## Si-site vacancy close to the interface of a HfO₂/SiO₂ bilayer on Si(110), 4.4 Å into the Si from interface 4, the lower (110) face of Si against SiO2, at a site bonded to 4 Si
HSE06 results
remark: one site in one model; this method missed its lab check
optical (vertical) transition level ε_opt(-1→-2) above the valence band edge of Si: 1.29 eV
E_relax after vertical transition (-1 → -2): 0.22 eV
optical (vertical) transition level ε_opt(-2→-1) above the valence band edge of Si: 0.70 eV
E_relax after vertical transition (-2 → -1): 0.37 eV
1D configuration coordinate offset ΔQ, charge states -1/-2: 5.2 amu^½ Å